Computed values

compound; space group; case; method; remark; result
β-Ga2O3; C2/m; Li on Ga's site next to a vacancy of O, on the Ga site with 6 O neighbours at a mean 2.00 Å and the O site with 3 Ga neighbours at a mean 1.87 Å, net spin 1 μB at charge -1 and 0 μB at charge -2, in a metastable form at charge -1; HSE06; "one charge is never the lowest (negative U); such values missed their lab check"; "relaxation energy (charge -1, from the geometry of charge -2) 1.25 eV; Huang Rhys factor (charge -1, from the geometry of charge -2) 40; effective phonon energy (charge -1, along the -1/-2 configuration coordinate) 26 meV; relaxation energy (charge -2, from the geometry of charge -1) 1.43 eV; Huang Rhys factor (charge -2, from the geometry of charge -1) 38; effective phonon energy (charge -2, along the -1/-2 configuration coordinate) 33 meV"
wurtzite AlN; -; C incorporated on the N sublattice adjacent to Ca incorporated on the Al sublattice, charge -1, spin 1/2, about C3v symmetry, nucleus: Al with 4 N at 1.87 to 1.89 Å, 4.16 Å from the atom with the most spin, mean of 6 alike; r2SCAN on HSE06 geometries; -; net spin on the atom (in its Voronoi cell) 0.003 electrons
amorphous In-Ga-Zn oxide (In:Ga:Zn = 4:1:1); -; "H atom (of a hydroxyl; nearest O at 0.991 and 1.77 Å; its O has Ga at 2.05 Å (which has 6 O), In at 2.26 Å (5 O), In at 2.34 Å (6 O)) at interstitial H (charge +1; as a hydroxyl; nearest metals Ga at 2.7 Å, In at 2.7 Å, In at 2.8 Å, In at 2.9 Å and In at 3.0 Å)"; LAK on r2SCAN geometries; "such values missed their lab check, which had only other elements; a learned potential made the glass; includes a lasting rearrangement of the glass"; "quadrupole coupling C_Q of ²H 0.217 MHz; field-gradient asymmetry η 0.05"
amorphous In-Ga mixed oxide with a molar In-to-Ga ratio of 2:1; -; "O atom (bonded to 3 In and 1 Ga; 3.71 Å from the defect) at an O vacancy holding one H (charge -1; as H on metal; the missing O was bonded to 1 In and 2 Ga; nearest metals Ga at 1.7 Å, Ga at 1.9 Å, In at 1.9 Å, In at 3.2 Å and In at 3.3 Å)"; LAK on r2SCAN geometries; "such values missed their lab check; a learned potential made the glass; it may ionize in a larger cell; metals trap two of the electrons, and in HSE06 such forms are almost never as stable as charge +1; the sign means little, as η is near 1"; quadrupole coupling C_Q of ¹⁷O -2.18 MHz